{"formula": "ordered Ga0.5Al0.5As", "sg": "P-4m2, No. 115", "case": "-4.5% equibiaxial strain in (001)", "xc": "PET-OMAD-S (machine-learned potential)", "strain energy Es [meV/atom]": 30.99, "average of the two in-plane principal stresses (tension taken as positive) [GPa]": -5.125}
{"formula": "ordered Hf0.5Ti0.5O2", "sg": "P2_12_12, No. 18", "case": "-3% biaxial (001) strain at constant perpendicular cell length", "xc": "DFT-PBE", "remark": "doubtful", "strain energy Es [meV/atom]": 33.30}
{"formula": "CsCl-type ruthenium monosilicide", "case": "shear strain of +3.6% between the [001] and [110] directions", "xc": "DFT-PBE", "strain energy Es [meV/atom]": 2.873, "shear stress [GPa]": 2.300}
{"formula": "ordered Cs0.5Rb0.5Fe2As2", "sg": "Cmmm, No. 65", "case": "-3.6% biaxial (100) strain at constant perpendicular cell length", "xc": "DFT-PBEsol", "remark": "doubtful: it includes the strain energy of another functional's geometry", "strain energy Es [meV/atom]": -4.529}
{"formula": "protoenstatite (magnesium metasilicate)", "case": "-1.5% equibiaxial strain in (010)", "xc": "MACE-MPA-0 (machine-learned potential)", "strain energy Es [meV/atom]": 3.490, "average of the two in-plane principal stresses (tension taken as positive) [GPa]": -3.393}
{"formula": "Li2SnN2", "sg": "P-3m1", "case": "+1% uniaxial strain along [0001]", "xc": "PBE+D3", "strain energy Es [meV/atom]": 0.560, "longitudinal stress in uniaxial tension (+) or compression (−) [GPa]": 1.696}
{"formula": "Sc4InN5", "sg": "R-3m", "case": "-0.75% biaxial strain in the (10-10) plane", "xc": "PET-MAD-S 1.6 (machine-learned potential)", "strain energy Es [meV/atom]": 1.814, "average of the two in-plane principal stresses (tension taken as positive) [GPa]": -3.474}
{"formula": "wurtzite aluminium nitride", "case": "-2.25% uniaxial deformation along [11-20]", "xc": "DFT-PBE", "strain energy Es [meV/atom]": 5.667, "longitudinal stress in uniaxial tension (+) or compression (−) [GPa]": -7.599}
{"formula": "ordered In0.5Al0.5N", "sg": "P3m1, No. 156", "case": "uniaxially strained by -4.5% along [0001], zero transverse strain", "xc": "WC", "strain energy Es [meV/atom]": 28.44, "longitudinal stress in uniaxial tension (+) or compression (−) [GPa]": -15.52}
{"formula": "ordered SnS0.2Se0.2Te0.6", "sg": "I4mm, No. 107", "case": "+3% biaxial (110) strain at constant perpendicular cell length", "xc": "CHGNet 0.3.0 (machine-learned potential)", "strain energy Es [meV/atom]": 7.615, "average of the two in-plane principal stresses (tension taken as positive) [GPa]": 1.103}
{"formula": "ordered Au3Sn0.5Ge0.5", "sg": "Pmm2, No. 25", "case": "-2.4% equibiaxial strain in (001)", "xc": "PET-MAD-S 1.6 (machine-learned potential)", "remark": "doubtful: it relaxed to a cell whose proportions differ from the given one's by over 8%", "strain energy Es [meV/atom]": 6.226, "average of the two in-plane principal stresses (tension taken as positive) [GPa]": -2.506}
{"formula": "Cu1 Sb1 Sr1", "sg": "P6_3/mmc, No. 194", "case": "+2% uniaxial deformation along [0001]", "xc": "PET-MAD-S 1.6 (machine-learned potential)", "strain energy Es [meV/atom]": 2.024, "longitudinal stress in uniaxial tension (+) or compression (−) [GPa]": 1.417}
{"formula": "Mg2Zn2SeTe3", "sg": "Fmm2", "case": "-1% uniaxial strain along [100]", "xc": "DFT (LDA)", "strain energy Es [meV/atom]": 0.486, "longitudinal stress in uniaxial tension (+) or compression (−) [GPa]": -0.553}
{"formula": "Hf4CN3", "sg": "Cmmm", "case": "+3% biaxial strain in the (100) plane, other dimensions held", "xc": "PET-OMAD-S (machine-learned potential)", "strain energy Es [meV/atom]": 36.52, "average of the two in-plane principal stresses (tension taken as positive) [GPa]": 15.91}
{"formula": "N8 Sc7 Y1", "sg": "P2/m, No. 10", "case": "-4.5% equibiaxial strain in (001)", "xc": "revPBE", "strain energy Es [meV/atom]": 72.55, "average of the two in-plane principal stresses (tension taken as positive) [GPa]": -22.99}
{"formula": "SiO2", "sg": "Fd-3m", "case": "-2% biaxial strain in the (110) plane", "xc": "non-SCC DFTB (tight binding)", "strain energy Es [meV/atom]": 10.78, "average of the two in-plane principal stresses (tension taken as positive) [GPa]": -5.333}